Relaxed structures from a DFT study of the aqueous cleavage of the Si-Ge bond of Si(OH)3-Ge(GeH3)3 (a cluster model of SiGe) by HF; 3 further explicit waters

They can include metastable forms and fragments. Learned potentials proposed many of the starting structures.

The reactants' complex (1 F, 4 Ge, 19 H, 6 O and 1 Si atoms, singlet), relaxed in B3LYP-D4 in a continuum of water:
31
pbc="F F F"
O 0.093 -2.616 -0.405
Si -0.786 -1.52 0.439
O 0.005 -1.183 1.848
O -2.176 -2.366 0.725
Ge -1.229 0.472 -0.791
Ge -2.918 1.81 0.357
Ge 0.765 1.84 -1.123
Ge -2.108 -0.18 -2.972
F 3.006 1.134 2.096
O 0.304 1.318 2.708
O 2.669 -1.869 -1.018
O 2.756 -1.212 1.649
H 1.01 -2.371 -0.672
H 0.023 -0.239 2.18
H -2.897 -1.911 1.186
H -4.099 0.926 0.814
H -2.324 2.498 1.606
H -3.473 2.911 -0.572
H 1.013 2.76 0.09
H 2.026 0.977 -1.338
H 0.588 2.735 -2.37
H -2.459 1.064 -3.817
H -1.071 -1.012 -3.758
H -3.386 -1.032 -2.821
H 2.934 0.125 1.876
H -0.16 1.934 2.119
H 1.254 1.424 2.491
H 2.718 -1.108 -1.621
H 3.26 -2.539 -1.397
H 2.873 -1.423 0.69
H 1.789 -1.346 1.802

The products' complex (1 F, 4 Ge, 19 H, 6 O and 1 Si atoms, singlet), relaxed in B3LYP-D4 in a continuum of water:
31
pbc="F F F"
O 2.311 -1.238 0.189
Si 2.448 -0.633 1.691
O 1.221 -1.088 2.667
O 2.763 0.947 1.671
Ge -1.421 0.385 -0.058
Ge -2.182 2.695 0.084
Ge -1.499 -0.384 -2.369
Ge -2.709 -1.08 1.4
F 3.717 -1.313 2.412
O 0.44 -3.057 -0.248
O 2.373 0.449 -2.03
O 1.97 2.522 -0.303
H -0.031 -2.807 -1.061
H -0.232 -2.978 0.449
H 2.421 1.55 0.946
H -3.532 2.879 -0.641
H -2.357 3.137 1.552
H -1.148 3.634 -0.578
H -0.564 0.452 -3.27
H -2.933 -0.27 -2.927
H -1.066 -1.864 -2.493
H -4.195 -1.095 0.985
H -2.182 -2.532 1.336
H -2.62 -0.608 2.867
H 0.045 0.366 0.414
H 1.618 -1.942 0.02
H 2.05 1.857 -1.034
H 2.339 -0.213 -1.303
H 1.603 0.253 -2.586
H 0.33 -0.759 2.476
H 1.024 2.734 -0.257

An intermediate (1 F, 4 Ge, 19 H, 6 O and 1 Si atoms, singlet), relaxed in B3LYP-D4 in a continuum of water:
31
pbc="F F F"
O -1.008 2.021 -2.659
Si -0.86 1.21 -1.188
O -1.588 1.938 0.183
O 0.674 2.008 -0.881
Ge 0.132 -0.969 -0.966
Ge -1.377 -2.59 0.061
Ge 0.565 -1.835 -3.211
Ge 2.254 -1.127 0.225
F -2.395 0.39 -1.506
O -0.521 -0.478 3.376
O -0.402 1.935 2.447
O 1.884 2.367 1.447
H -1.825 1.805 -3.131
H -2.518 1.683 0.291
H 0.717 2.9 -1.259
H -2.633 -2.848 -0.803
H -0.695 -3.956 0.307
H -1.893 -2.102 1.44
H 1.138 -3.271 -3.188
H 1.579 -0.949 -3.972
H -0.732 -1.871 -4.054
H 3.329 -0.2 -0.389
H 2.117 -0.738 1.715
H 2.814 -2.569 0.184
H -0.884 -1.075 2.697
H -0.461 0.99 2.824
H -1.128 -0.562 4.13
H 2.533 1.67 1.629
H -0.921 1.943 1.558
H 1.524 2.176 0.53
H 0.582 2.102 2.163

An intermediate (1 F, 4 Ge, 19 H, 6 O and 1 Si atoms, singlet), relaxed in B3LYP-D4 in a continuum of water:
31
pbc="F F F"
O -1.321 -1.625 -1.133
Si -0.048 -2.635 -0.966
O 0.44 -2.767 0.577
O 1.212 -2.326 -1.925
Ge -0.603 0.92 1.024
Ge -1.714 -0.452 2.756
Ge -1.077 3.136 2.01
Ge 1.7 0.675 1.914
F -0.598 -4.051 -1.49
O 0.098 1.344 -2.156
O -1.46 -0.138 -3.497
O 2.381 0.134 -1.85
H -1.28 -0.783 -0.615
H -0.188 -2.595 1.3
H 1.681 -1.457 -1.873
H -1.37 -0.13 4.239
H -1.373 -1.968 2.604
H -3.265 -0.399 2.675
H -2.56 3.572 1.834
H -0.246 4.264 1.335
H -0.788 3.28 3.533
H 2.782 1.058 0.854
H 2.068 -0.779 2.32
H 2.07 1.543 3.153
H -0.51 0.76 -2.771
H -0.267 1.225 -1.215
H 1.018 0.913 -2.121
H 2.717 0.4 -0.974
H -1.04 -0.576 -4.255
H 3.107 0.295 -2.475
H -1.567 -0.837 -2.813
